Compound	Symmetry	Theory	Remark	Mixing enthalpy with respect to Pm-3m FrPbF3 and Pm-3m CsPbF3 [meV per atom]
Pb2CsFrF6	Fm-3m, No. 225	r²SCAN	doubtful: the cell and its end members may not have kept one structure	0.159